Task: estimate the r2SCAN meta-GGA result for an ordered alloy with B on 1 of 8 In sites in InP (space group F-43m) (neutral In7BP8 cell of symmetry F-43m) (remark: good to about 1 Å³).
Answer: ΔV per B atom vs. the undoped host -32.6 Å³